Computed values

PBEsol predicts that Zn2Hg2Se3Te (space group Pm) (+2.4% uniaxial strain along [100]) has a longest distance from Te to its first shell of neighbours of 2.763 Å and a mean transverse strain of -0.750 %.
r2SCAN+D3(BJ) predicts that Pt2S2SeTe (space group #12) (-0.5% uniaxial deformation along [010]) has a longest distance from Te to its first shell of neighbours of 2.682 Å and a mean transverse strain of 0.407 %.
PBE+D3(BJ) predicts that Pt3TeSe5 (space group #8) ((010) in-plane biaxial strain of -0.8%) has a longest distance from Te to its first shell of neighbours of 2.639 Å and a strain normal to the (010) plane of 0.458 %.
PBE+D3(BJ) gives PtVTe4 (space group #12) (-1.5% uniaxial deformation along [001]) a longest distance from Te to its first shell of neighbours of 2.711 Å and a mean transverse strain of 0.611 %.
r2SCAN+D3(BJ) predicts that Mo2SSe2Te (space group #11) ((001) in-plane biaxial strain of -1.2%) has a longest distance from Te to its first shell of neighbours of 2.711 Å and a strain normal to the (001) plane of 0.840 %.
r2SCAN+D3(BJ) gives PtNbTe4 (space group #10) (at 4.5 GPa) a longest distance from Te to its first shell of neighbours of 2.771 Å and a change in volume of -8.459 %.
PBEsol predicts that InCuOTe (space group Pmm2) (at 1 GPa) has a longest distance from Te to its first shell of neighbours of 2.788 Å and a change in volume of -1.415 %.
r2SCAN+rVV10 gives Ge2Sb4SeTe7 (space group #8) (-2.4% uniaxial deformation along [010]) a longest distance from Te to its first shell of neighbours of 3.332 Å and a mean transverse strain of 0.827 %.
PBE gives Zn3SeTe2 (space group #36) a longest distance from Te to its first shell of neighbours of 2.674 Å.
rev-vdW-DF2 gives Mo3WTe8 (space group #25) a longest distance from Te to its first shell of neighbours of 2.737 Å.
PBE+D3(BJ) gives W2S3Te (space group #44) (-0.5% uniaxial deformation along [100]) a longest distance from Te to its first shell of neighbours of 2.716 Å and a mean transverse strain of 0.082 %.
PBE+D3(BJ) predicts that Mo4S4SeTe3 (space group Cm) (+0.8% biaxial strain in the (100) plane) has a longest distance from Te to its first shell of neighbours of 2.716 Å and a strain normal to the (100) plane of -0.338 %.
PBEsol predicts that MnSeTe (space group #14) (+1.2% uniaxial deformation along [001]) has a longest distance from Te to its first shell of neighbours of 2.858 Å and a mean transverse strain of -0.141 %.
rev-vdW-DF2 predicts that TlAgTeO3 (space group #45) has a longest distance from Te to its first shell of neighbours of 1.915 Å.
PBEsol predicts that Rb2MnTe2 (space group Ibam) (-2.25% biaxial strain in the (001) plane) has a longest distance from Te to its first shell of neighbours of 2.711 Å and a strain normal to the (001) plane of 1.245 %.
LDA predicts that Zn3CTe (space group #47) has a longest distance from Te to its first shell of neighbours of 2.696 Å.
rVV10 gives Mo4Se3Te5 (space group Pm) (+1% uniaxial strain along [010]) a longest distance from Te to its first shell of neighbours of 2.839 Å and a mean transverse strain of -0.401 %.
PBE+D3(BJ) predicts that MoW3Te8 (space group #6) (-2% uniaxial deformation along [100]) has a longest distance from Te to its first shell of neighbours of 2.803 Å and a mean transverse strain of 0.867 %.
PBEsol gives Te2V2O9 (space group Fdd2) (-1.5% biaxial strain in the (001) plane) a longest distance from Te to its first shell of neighbours of 1.937 Å and a strain normal to the (001) plane of 1.069 %.
PBE predicts that PbK2SiTe4 (space group #12) ((001) in-plane biaxial strain of +0.75%) has a longest distance from Te to its first shell of neighbours of 2.849 Å and a strain normal to the (001) plane of -0.502 %.
PBEsol predicts that BaTeSe (space group #69) ((010) in-plane biaxial strain of -0.5%) has a longest distance from Te to its first shell of neighbours of 2.754 Å and a strain normal to the (010) plane of 0.204 %.
PBE predicts that Sn2Ge2SeTe3 (space group Cm) (+1.6% uniaxial strain along [001]) has a longest distance from Te to its first shell of neighbours of 3.416 Å and a mean transverse strain of -0.736 %.
r2SCAN predicts that ZnCd3Mg2Te6 (space group #21) (+0.5% uniaxial deformation along [100]) has a longest distance from Te to its first shell of neighbours of 2.844 Å and a mean transverse strain of -0.194 %.
PBE+D3(BJ) gives MoTiTe4 (space group #11) ((001) in-plane biaxial strain of -3%) a longest distance from Te to its first shell of neighbours of 2.788 Å and a strain normal to the (001) plane of 3.762 %.